First-principles data

Q: What does HISS+SOC give for the (010) face of orthorhombic K₂PdF₃Br (Amm2) (14.8 Å film)?
A: The IP is 6.1 eV.

Task: estimate the N12 result for the (100) face of tetragonal SrCaTe₄ (P4/nbm) (6.8 Å film).
Answer: IP 4.9 eV

Task: estimate the HSE12 result for the (010) surface of GaTaO4 (Pna21) (9.3 Å film).
Answer: IP 9.5 eV

Q: What does r2SCAN+D3(BJ)-ATM give for the (112̄0) face of rhombohedral CdHg₃Te₄ (R3m) (6.9 Å film)?
A: The IP is 5.2 eV.

Q: What does HISS+SOC give for the (112̄0) face of trigonal BaCu₂Se₂ (P3̄m1) (4.2 Å film)?
A: The IP is 4.2 eV.

Task: estimate the HSE06 result for the (010) surface of Rb2PdO2 (Immm) (12.3 Å film).
Answer: IP 3.1 eV

Q: What does PBEsol give for the (100) surface of In2Al3P5 (C2) (17.8 Å film)?
A: The IP is 4.8 eV.

Task: estimate the HSE03 result for a sheet of Mn2CoO6 (P-31m) (2 layers) (remark: doubtful).
Answer: IP 9.2 eV

Task: estimate the MS-PBEl result for the (010) face of monoclinic RhSbO₄ (P2₁/c) (6.9 Å film).
Answer: IP 6.3 eV

Q: What does r2SCAN give for the (010) face of monoclinic Pt₃SSe₃Te₂ (Cm) (3.9 Å film)?
A: The IP is 4.9 eV.

Task: estimate the PBEsol result for the (100) face of orthorhombic RbLi₂F₃ (Immm) (5.8 Å film).
Answer: IP 6.8 eV

Task: estimate the HSE06@PBE result for the (110) face of orthorhombic LaSO (Cmce) (5.4 Å film).
Answer: IP 4.7 eV

Task: estimate the PBEsol result for the (112̄0) face of trigonal HgSbP (P3m1) (9.6 Å film).
Answer: IP 4.3 eV

Task: estimate the r2SCAN+SOC result for the (10-11) surface of RaCd2Sb2 (P-3m1) (11.1 Å film).
Answer: IP 3.6 eV

Q: What does WC give for a (010)-oriented film of CaPb₂Te₃ (about 10 Å thick)?
A: The IP is 4.5 eV.

Q: What does rVV10 give for a 2D form of monoclinic Ga₄TeSeS₂ (Pm) (2 layers) (remark: doubtful)?
A: The IP is 5.3 eV.